1. ZnRhSc2 [Fm-3m]: DFT-r2SCAN average net Bader charge per Sc atom 1.53 e, average net Bader charge per Rh atom -2.08 e, average net Bader charge per Zn atom -0.97 e
2. Sc2Co3Rh [P63/mmc]: DFT-r2SCAN average net Bader charge per Sc atom 1.52 e, average net Bader charge per Co atom -0.56 e, average net Bader charge per Rh atom -1.36 e
3. Os2BaO6 [P-31m]: DFT-r2SCAN average net Bader charge per Ba atom 1.71 e, average net Bader charge per Os atom 2.32 e, average net Bader charge per O atom -1.06 e
4. Ga6V6Zr [Immm]: DFT-r2SCAN average net Bader charge per Zr atom 1.44 e, average net Bader charge per V atom 0.52 e, average net Bader charge per Ga atom -0.76 e
5. ZnAu2Ca [R-3m]: DFT-r2SCAN average net Bader charge per Ca atom 1.46 e, average net Bader charge per Au atom -0.93 e, average net Bader charge per Zn atom 0.41 e
6. ZrNbAs [Pmmn]: DFT-r2SCAN average net Bader charge per Zr atom 1.31 e, average net Bader charge per Nb atom 0.43 e, average net Bader charge per As atom -1.74 e
7. BiCaF5 [C2/c]: DFT-r2SCAN average net Bader charge per Ca atom 1.71 e, average net Bader charge per Bi atom 2.27 e, average net Bader charge per F atom -0.80 e
8. Sr4SbAs [P4/mmm]: r2SCAN+rVV10 average net Bader charge per Sr atom 1.26 e, average net Bader charge per Sb atom -2.54 e, average net Bader charge per As atom -2.48 e
9. Au7Pd3 [C2/m]: DFT-r2SCAN average net Bader charge per Pd atom 0.08 e, average net Bader charge per Au atom -0.03 e
10. ScNi3CuB [P6/mmm]: DFT-r2SCAN average net Bader charge per Sc atom 1.67 e, average net Bader charge per Ni atom -0.35 e, average net Bader charge per Cu atom -0.34 e, average net Bader charge per B atom -0.28 e
11. Al7CuLa2 [P-4m2]: DFT-r2SCAN average net Bader charge per La atom 1.35 e, average net Bader charge per Cu atom -1.11 e, average net Bader charge per Al atom -0.23 e
12. CeBa3Se7 [Imm2]: r2SCAN+rVV10 average net Bader charge per Ba atom 1.44 e, average net Bader charge per Ce atom 1.85 e, average net Bader charge per Se atom -0.88 e
13. CoNiCu [P3m1]: DFT-r2SCAN average net Bader charge per Co atom 0.11 e, average net Bader charge per Ni atom -0.08 e, average net Bader charge per Cu atom -0.03 e
14. Pt4MgCa2Sb3 [P-4m2]: DFT-r2SCAN average net Bader charge per Ca atom 1.47 e, average net Bader charge per Mg atom 1.57 e, average net Bader charge per Pt atom -1.32 e, average net Bader charge per Sb atom 0.26 e
15. Ta4CrSi3 [I4/mcm]: DFT-r2SCAN average net Bader charge per Ta atom 0.80 e, average net Bader charge per Cr atom 0.47 e, average net Bader charge per Si atom -1.23 e
16. Al2CuS4 [I-42m]: DFT-r2SCAN average net Bader charge per Cu atom 0.68 e, average net Bader charge per Al atom 2.34 e, average net Bader charge per S atom -1.34 e
17. AuLaBaTeS2 [Cmcm]: r2SCAN+rVV10 average net Bader charge per Ba atom 1.47 e, average net Bader charge per La atom 1.85 e, average net Bader charge per Au atom -0.27 e, average net Bader charge per Te atom -0.77 e, average net Bader charge per S atom -1.14 e
18. Ti6FeIr [I4/mmm]: DFT-r2SCAN average net Bader charge per Ti atom 0.57 e, average net Bader charge per Fe atom -1.01 e, average net Bader charge per Ir atom -2.42 e
19. NbLiK2S4 [P-1]: r2SCAN+rVV10 average net Bader charge per K atom 0.84 e, average net Bader charge per Li atom 0.89 e, average net Bader charge per Nb atom 1.92 e, average net Bader charge per S atom -1.12 e
20. PuFeRa2O6 [Fm-3m]: r2SCAN+U average net Bader charge per Ra atom 1.62 e, average net Bader charge per Fe atom 1.93 e, average net Bader charge per Pu atom 2.50 e, average net Bader charge per O atom -1.28 e
21. Ti4Mn3Ru [Pmmm]: DFT-r2SCAN average net Bader charge per Ti atom 1.19 e, average net Bader charge per Mn atom -0.99 e, average net Bader charge per Ru atom -1.77 e
22. MoTl2RbBr6 [P2_1/c]: r2SCAN+U+rVV10 average net Bader charge per Rb atom 0.85 e, average net Bader charge per Tl atom 0.69 e, average net Bader charge per Mo atom 1.56 e, average net Bader charge per Br atom -0.63 e
23. IrCaGe [P2_1/c]: DFT-r2SCAN average net Bader charge per Ca atom 1.40 e, average net Bader charge per Ir atom -1.24 e, average net Bader charge per Ge atom -0.17 e
24. EuNi6S8 [R-3]: DFT-r2SCAN average net Bader charge per Eu atom 1.63 e, average net Bader charge per Ni atom 0.63 e, average net Bader charge per S atom -0.68 e